Computed values

r²SCAN predicts that ordered Ga$_{0.5}$Al$_{0.5}$F$_3$ in Fm$\bar{3}$m, cubic has a bulk modulus of 132 GPa.
r²SCAN predicts that the (11$\bar{2}$0) surface of Hf$_2$ZrOs$_4$Ir$_2$Al$_2$Si in P$\bar{3}$m1, trigonal has an electron work function of 4.49 eV.
r²SCAN gives Zr2FeH5 in P4/ncc a density ρ of 5.97 g cm⁻³, a formation energy ΔE$_{cp}$ relative to the most competing phases of 52 meV per atom, a cohesion energy of 3.89 eV atom⁻¹ and a density of states at the Fermi energy of 0.20 per eV per atom.
r²SCAN+rVV10 gives Bi$_3$Sb$_5$O$_{12}$ in I$\bar{4}$3m, cubic a magnetic moment of 0.00 μ_B/atom.
r²SCAN+U+rVV10 predicts that Ba8Ti6O19(O2) in P4/nmm has a heat of formation of -3.31 eV atom⁻¹.
HSE gives TlGa$_3$(BO$_3$)$_4$ in R$\bar{3}$, rhombohedral a calculated E$_g$ of 4.12 eV.
r²SCAN gives Y$_5$Sn$_3$ in P6$_3$/mcm, hexagonal (elements: metals) (remark: another defect is cheaper) a formation energy of the most stable exchange antisite pair of 4.34 eV.
RPBE predicts that the (001) surface of Co4NiPt in C2 (slab: large) has an E$_{ads}$(O) from RPBE of 0.98 eV.
r²SCAN gives Co$_2$RuAl$_3$ in P$\bar{3}$m1, trigonal a magnetic moment of 0.00 μ_B/atom.
r²SCAN+U+rVV10 gives LiCa2Mg12Ni4AlO20 in C2/m a bulk modulus of 169 GPa.
r²SCAN gives the (10$\bar{1}$1) surface of Nb$_{15}$VMn$_{15}$Be in R3m, rhombohedral (without spin polarization) a surface formation energy of 3.05 J/m2.
r²SCAN predicts that CuVMo$_2$N$_4$ in P$\bar{6}$m2, hexagonal has a calculated E$_g$ of 0.00 eV.
DD-r²SCANH with spin-orbit coupling gives Zn$_2$InNbN$_4$ in I$\bar{4}$2m, tetragonal a minimum direct energy gap less the fundamental gap with the dielectric-dependent hybrid DD-r²SCANH of 0.18 eV.
r²SCAN+rVV10 predicts that Ba3Zr2S7 in Pnma has a bulk modulus of 51 GPa.
r²SCAN predicts that the (100) surface of TiPd$_4$Zn$_3$ in P2$_1$, monoclinic has an electron work function of 4.74 eV.
r²SCAN+rVV10 gives BaO6 in C2/m a calculated E$_g$ of 1.45 eV.